{"formula": "amorphous SiO2 with 4.1 OH per nm²", "case": "C atom (bonded to 3 H and C; C-C 1.53 Å; one of 2 alike) of intact adsorbed Hf(NEtMe)4, coverage 0.69 per nm²", "xc": "r2SCAN+rVV10", "remark": "one small patch, and a learned potential made the glass; the surface is metastable, as it has a lower form; at best metastable, as a reacted form is lower", "C-H bond distance [Å]": 1.09, "height z (z = 0 at the top heavy atom of the adsorbate-free surface) [Å]": 2.2}